Simulation summary

Q: What does r2SCAN ΔSCF on r2SCAN+rVV10 geometries give for an O atom (in C2H3O2; bonded to C, and to 2 La of the surface; accepting an H bond from O) of the adsorbed product of the step OH* + AcOH → OAc* + H2O on hydroxylated hexagonal La$_2$O$_3$(0001) (10.0 OH/nm²) (at a coverage of 0.83/nm²) (remark: its lab check passed, but had no case like this; one of several forms of this termination; the surface is metastable, as it has a lower form; the substrate's O line converged slowly; the product may have lower forms)?
A: The O 1s initial-state shift vs. the substrate line is 2.16 eV.

Q: What does r2SCAN ΔSCF on r2SCAN+rVV10 geometries give for an O atom (bonded to C and Si) of intact adsorbed (3-aminopropyl)triethoxysilane on Ru(0001) surface with a 1/4 ML p(2×2) oxygen adlayer in hcp hollow sites (at a coverage of 0.57/nm²) (remark: not checked against measurements)?
A: The initial-state part of the O 1s shift (relative to O bonded to C and Si in gaseous APTES, after adding the adsorbate-free surface's work function) is 1.97 eV.

Q: What does r2SCAN ΔSCF on r2SCAN+rVV10 geometries give for an O atom (in C3NiO3; bonded to C; one of 3 alike) of the adsorbed product of the step Ni(CO)4 → Ni(CO)3* + CO on hydroxylated ($\bar{1}$11) face of monoclinic-phase HfO$_2$ bearing 2.3 terminal and 2.3 bridging OH groups per square nanometer (at a coverage of 0.76/nm²) (remark: not checked against measurements; the product may have lower forms)?
A: The initial-state term of ΔE$_B$(O 1s) relative to O attached to C in Ni(CO)$_4$ gas is -0.42 eV.

Q: What does r2SCAN ΔSCF on r2SCAN+rVV10 geometries give for an O atom (bonded to Ru; one of 3 alike) of intact adsorbed RuO4 on fluorinated wurtzite ZnO(10$\bar{1}$0) with 11.9 F per nm² (at a coverage of 0.75/nm²) (remark: its lab check passed, but had no case like this; the surface is metastable, as it has a lower form)?
A: The O 1s initial-state shift vs. the substrate line is 1.95 eV.